Task: estimate the r2SCAN+rVV10 result for the reaction Al-O + HF → Al-F + H-O of one molecule with one Al-O bond in amorphous Al2O3 (at one 1.88 Å bond picked for a low transition state, with the attacked Al bonded to 5 O, and the leaving O to 3 Al at angles of 94° and 131° to the bond) (remark: a learned potential made the glass; other bonds change too).
Answer: zero-point shift in the energy of the molecular precursor state at the bond (free gas and empty glass as reference) 0.05 eV and change in zero-point energy on reaction (from the free molecule and the empty glass) 0.10 eV

Task: estimate the r2SCAN+rVV10 result for the reaction Si-C + H2O → Si-OH + H-C of one molecule with one Si-C bond in amorphous SiC:H with a hydrogen content of 42 at.% (simulation cell Si₄₀C₄₄H₆₀) (at one 1.91 Å bond picked for a low product, with the attacked Si bonded to 1 H and 3 C, and the leaving C to 1 H and 3 Si at angles of 101°, 103° and 131° to the bond) (remark: the glass is a bond-switching model).
Answer: zero-point shift in the energy of the molecular precursor state at the bond (free gas and empty glass as reference) 0.08 eV, zero-point energy (ZPE) contribution to the transition state energy, referenced to the isolated molecule and the empty glass 0.03 eV and change in zero-point energy on reaction (from the free molecule and the empty glass) 0.12 eV

Task: estimate the r2SCAN+rVV10 result for the reaction Hf-O + NH3 → Hf-NH2 + H-O of one molecule with one Hf-O bond in HfSiO₄ (amorphous) (at one 1.93 Å bond picked for a low transition state, with the attacked Hf bonded to 6 O, and the leaving O to 2 Hf at an angle of 144° to the bond) (remark: a learned potential made the glass; other bonds change too).
Answer: zero-point shift in the energy of the molecular precursor state at the bond (free gas and empty glass as reference) 0.15 eV

Q: What does r2SCAN+rVV10 give for the reaction Si-CH3 + H2S → Si-SH + CH4 of one molecule with one Si-CH3 bond in a-SiCN:H (39 at.% H, Si₃₆N₂₂C₂₈H₅₄) (at one 1.85 Å bond picked as typical, with the attacked Si bonded to 1 H, 2 N and 1 C, and the leaving C to 3 H and 1 Si at angles of 110°, 111° and 111° to the bond) (remark: the glass is a bond-switching model)?
A: The zero-point shift in the energy of the molecular precursor state at the bond (free gas and empty glass as reference) is 0.03 eV, the zero-point energy (ZPE) contribution to the transition state energy, referenced to the isolated molecule and the empty glass is 0.03 eV and the vibrational zero-point term in the reaction energy (starting from the free molecule and the gas-free glass, ending with the by-product as free gas) is 0.08 eV.

Task: estimate the r2SCAN+rVV10 result for the reaction Si-O + HF → Si-F + H-O of one molecule with one Si-O bond in glassy phosphosilicate network of composition Si₃₂P₄O₇₄ with 0.125 P atoms per Si (at one 1.63 Å bond picked for a low product, with the attacked Si bonded to 4 O, and the leaving O to 2 Si at an angle of 156° to the bond) (remark: the glass is a bond-switching model).
Answer: zero-point shift in the energy of the molecular precursor state at the bond (free gas and empty glass as reference) 0.09 eV, zero-point energy (ZPE) contribution to the transition state energy, referenced to the isolated molecule and the empty glass 0.01 eV and change in zero-point energy on reaction (from the free molecule and the empty glass) 0.11 eV

Q: What does r2SCAN+rVV10 give for the reaction Si-O + H2 → Si-H + H-O of one molecule with one Si-O bond in organosilicate glass (SiCOH) with one methyl group to each Si (modelled as Si22C22O33H66) (at one 1.64 Å bond picked as typical, with the attacked Si bonded to 2 O and 2 C, and the leaving O to 2 Si at an angle of 149° to the bond) (remark: the glass is a bond-switching model)?
A: The zero-point shift in the energy of the molecular precursor state at the bond (free gas and empty glass as reference) is 0.06 eV, the zero-point energy (ZPE) contribution to the transition state energy, referenced to the isolated molecule and the empty glass is 0.10 eV and the change in zero-point energy on reaction (from the free molecule and the empty glass) is 0.24 eV.

Task: estimate the r2SCAN+rVV10 result for the reaction Si-N + NH3 → Si-NH2 + H-N of one molecule with one Si-N bond in amorphous SiOCN (hydrogen content 11 at.%, cell composition Si₄₀O₄₀N₁₈C₁₀H₁₄) (at one 1.77 Å bond picked as typical, with the attacked Si bonded to 1 O, 2 N and 1 C, and the leaving N to 3 Si at angles of 107° and 122° to the bond) (remark: the glass is a bond-switching model; other bonds change too).
Answer: zero-point shift in the energy of the molecular precursor state at the bond (free gas and empty glass as reference) 0.19 eV and change in zero-point energy on reaction (from the free molecule and the empty glass) 0.17 eV

Q: What does r2SCAN+rVV10 give for the reaction B-C + H2O → B-OH + H-C of one molecule with one B-C bond in amorphous SiBCN (hydrogen content 8 at.%, cell composition Si₂₈B₂₄N₅₄C₈H₁₀) (at one 1.55 Å bond picked as typical, with the attacked B bonded to 2 N and 1 C, and the leaving C to 2 B and 2 Si at angles of 99°, 111° and 118° to the bond) (remark: the glass is a bond-switching model; this glass's gap and easiest reactions may be those of defects)?
A: The zero-point shift in the energy of the molecular precursor state at the bond (free gas and empty glass as reference) is 0.09 eV, the zero-point energy (ZPE) contribution to the transition state energy, referenced to the isolated molecule and the empty glass is -0.01 eV and the change in zero-point energy on reaction (from the free molecule and the empty glass) is 0.14 eV.

Q: What does r2SCAN+rVV10 give for the reaction P=O + HF → P(F)-OH of one molecule with one P=O bond in borophosphosilicate glass with three B and two P to 14 Si (modelled as Si28B6P4O75) (at one 1.45 Å bond picked for a low transition state, with the attacked P bonded to 4 O, and the double bond's O to 1 P) (remark: the glass is a bond-switching model)?
A: The zero-point shift in the energy of the molecular precursor state at the bond (free gas and empty glass as reference) is 0.08 eV and the change in zero-point energy on reaction (from the free molecule and the empty glass) is 0.13 eV.

Q: What does r2SCAN+rVV10 give for the reaction Si-O + H2O → Si-OH + H-O of one molecule with one Si-O bond in ordinary-density a-SiO₂ constructed with a bond-switching algorithm (at one 1.6 Å bond picked as typical, with the attacked Si bonded to 4 O, and the leaving O to 2 Si at an angle of 156° to the bond) (remark: the glass is a bond-switching model)?
A: The zero-point shift in the energy of the molecular precursor state at the bond (free gas and empty glass as reference) is 0.09 eV, the zero-point energy (ZPE) contribution to the transition state energy, referenced to the isolated molecule and the empty glass is 0.03 eV and the change in zero-point energy on reaction (from the free molecule and the empty glass) is 0.10 eV.

Task: estimate the r2SCAN+rVV10 result for the reaction Si-O + NH3 → Si-NH2 + H-O of one molecule with one Si-O bond in Al₂SiO₅ (amorphous) (at one 1.57 Å bond picked as typical, with the attacked Si bonded to 4 O, and the leaving O to 1 Si and 1 Al at an angle of 162° to the bond) (remark: a learned potential made the glass; other bonds change too).
Answer: zero-point shift in the energy of the molecular precursor state at the bond (free gas and empty glass as reference) 0.15 eV

Task: estimate the r2SCAN+rVV10 result for the reaction Si-CH3 + NH3 → Si-NH2 + CH4 of one molecule with one Si-CH3 bond in p-OSG (SiCOH) with 2 CH3 per 3 Si (cell composition Si₂₇C₁₈O₄₅H₅₄) (at one 1.84 Å bond picked for a low transition state, with the attacked Si bonded to 3 O and 1 C, and the leaving C to 3 H and 1 Si at angles of 109°, 112° and 112° to the bond) (remark: the glass is a bond-switching model).
Answer: zero-point shift in the energy of the molecular precursor state at the bond (free gas and empty glass as reference) 0.04 eV, zero-point energy (ZPE) contribution to the transition state energy, referenced to the isolated molecule and the empty glass -0.04 eV and vibrational zero-point term in the reaction energy (starting from the free molecule and the gas-free glass, ending with the by-product as free gas) 0.00 eV

Q: What does r2SCAN+rVV10 give for the reaction Si-O + HF → Si-F + H-O of one molecule with one Si-O bond in amorphous Si₄₀O₇₀ (SiOₓ, x = 1.75) (at one 1.63 Å bond picked for a low product, with the attacked Si bonded to 4 O, and the leaving O to 2 Si at an angle of 139° to the bond) (remark: the glass is a bond-switching model)?
A: The zero-point shift in the energy of the molecular precursor state at the bond (free gas and empty glass as reference) is 0.07 eV, the zero-point energy (ZPE) contribution to the transition state energy, referenced to the isolated molecule and the empty glass is 0.00 eV and the change in zero-point energy on reaction (from the free molecule and the empty glass) is 0.09 eV.

Task: estimate the r2SCAN+rVV10 result for the reaction Si-OH + HCl → Si-Cl + H2O of one molecule with one Si-OH bond in amorphous SiO₂ network averaging 1/6 OH group per Si atom (model stoichiometry Si₃₆O₇₅H₆) (at one 1.62 Å bond picked as typical, with the attacked Si bonded to 4 O, and the leaving O to 1 H and 1 Si at an angle of 114° to the bond) (remark: the glass is a bond-switching model).
Answer: zero-point shift in the energy of the molecular precursor state at the bond (free gas and empty glass as reference) 0.07 eV and vibrational zero-point term in the reaction energy (starting from the free molecule and the gas-free glass, ending with the by-product as free gas) 0.04 eV

Task: estimate the r2SCAN+rVV10 result for the reaction Si-O + H2 → Si-H + H-O of one molecule with one Si-O bond in organosilicate glass (SiCOH) with CH2 as a quarter of its bridges (modelled as Si32C16O48H32) (at one 1.63 Å bond picked for a low transition state, with the attacked Si bonded to 3 O and 1 C, and the leaving O to 2 Si at an angle of 138° to the bond) (remark: the glass is a bond-switching model).
Answer: zero-point shift in the energy of the molecular precursor state at the bond (free gas and empty glass as reference) 0.04 eV, zero-point energy (ZPE) contribution to the transition state energy, referenced to the isolated molecule and the empty glass 0.11 eV and change in zero-point energy on reaction (from the free molecule and the empty glass) 0.24 eV

Q: What does r2SCAN+rVV10 give for the reaction Si-O + HF → Si-F + H-O of one molecule with one Si-O bond in Si₃₀C₁₀O₅₅H₃₀ model of organosilicate glass (SiCOH) with a methyl-to-silicon ratio of 1:3 (at one 1.61 Å bond picked as typical, with the attacked Si bonded to 4 O, and the leaving O to 2 Si at an angle of 132° to the bond) (remark: the glass is a bond-switching model)?
A: The zero-point shift in the energy of the molecular precursor state at the bond (free gas and empty glass as reference) is 0.08 eV and the change in zero-point energy on reaction (from the free molecule and the empty glass) is 0.11 eV.